formula & space group & case & theory & result & experiment \\
\hline
mercury chromium selenide & No. 186 & double counting: following, kelvin: 600 & PBEsol+DMFT at 600 K, paramagnetic & gap of the paramagnet by DMFT 0.6 eV; paramagnet's largest lasting local moment along one axis by DMFT 3.3 μB; largest instantaneous local moment along one axis by DMFT 3.49 μB & HgCr2Se4 (spinel, Fd-3m): optical gap = 0.44 eV (78 K, optical measurements) \\
perovskite CrInO$_{3}$ & - & - & r2SCAN meta-GGA & energy of formation -2.1 eV per atom & - \\
Cs$_{4}$K$_{2}$Ni$_{2}$O$_{7}$ & No. 2 & - & r2SCAN+rVV10 & volume 21 Å³ per atom & - \\
BaMnO2 & P4/mmm & double counting: following, kelvin: 600 & PBEsol+DMFT at 600 K, paramagnetic & gap of the paramagnet by DMFT 0.0 eV; paramagnet's largest lasting local moment along one axis by DMFT 4.5 μB; largest instantaneous local moment along one axis by DMFT 4.60 μB & - \\
As$_{3}$Ga$_{3}$Rb & No. 223 & - & the learned potential PET-MAD, at its own relaxed structure and not DFT's & volume in a learned potential, at its own relaxed structure 25.70 Å³ per atom; formation energy in a learned potential, at its own relaxed structures -0.408 eV per atom; energy above rivals in a learned potential, at its own relaxed structures 87 meV per atom & - \\
CoF2 & Fm-3m & - & DFT (HSE06) & band gap of the HSE06 run from which G0W0 starts 5.63 eV & - \\
Ni3PbGeS2 & R-3m & - & r2SCAN meta-GGA & energy of formation -0.3 eV per atom & - \\
PbCl$_{2}$·2H$_{2}$O & No. 1 & NSP calculation & r2SCAN+rVV10 & energy of formation -1.2 eV per atom & - \\